Calculated properties

crystal & symmetry & method & result \\
\hline
La3PaO7 & Cmcm & DFT-HSE06 & computed bandgap energy 4.82 eV \\
SrTe3O8 & P42/m & DFT-r2SCAN & ε_elec from r2SCAN 4.69 \\